Computed values

EuGa₂Br₈ (C2/m, monoclinic) by r²SCAN+rVV10 => mean Bader charge (Eu) 1.57 e, mean Bader charge (Ga) 1.40 e, mean Bader charge (Br) -0.55 e
LaW2Si2C (P4/mmm) by DFT (r2SCAN) => states at Fermi level with spin-orbit coupling 0.38 per eV per atom, cohesive energy with spin-orbit coupling 6.41 eV/atom
Mg₂Ag₂Al (C2/c, monoclinic) by DFT (r2SCAN) => field gradient Vzz (Mg) 0.15 ×10²¹ V/m², field gradient's asymmetry (Mg) 0.59, quadrupole coupling size (Mg) 0.733 MHz, highest NQR line (Mg) 0.208 MHz, field gradient Vzz (Ag) 4.15 ×10²¹ V/m², field gradient's asymmetry (Ag) 0.61
C₂₀H₁₀CoN₁₂ (P1̄, triclinic) by r²SCAN+rVV10 shifted to the HSE06 gap => refractive index at long wavelengths 1.75, electronic permittivity 3.08, refractive index at 589 nm 1.79, birefringence at long wavelengths 0.293, birefringence at 589 nm 0.312, Abbe number 28